Simulation summary

H interstitial defect in amorphous SnO2 (E_F − E_CBM = 0, Δμ = 0 with respect to ½H2) was studied in HSE06 (relaxed in HSE06) (remark: a learned potential made the glass; the activation energy is too high, to judge by measurements on In-Ga-Zn oxides), where its SD over samples of E_f,min + E_m,LR, q = +1 equals 0.14 eV. Within HSE06, interstitial hydrogen in amorphous indium titanium oxide (In:Ti = 5:1) (E_F − E_CBM = 0, Δμ = 0 with respect to ½H2) (remark: a learned potential made the glass; the activation energy is too high, to judge by measurements on In-Ga-Zn oxides) is found to have a SD over samples of E_f,min + E_m,LR, q = +1 of 0.06 eV.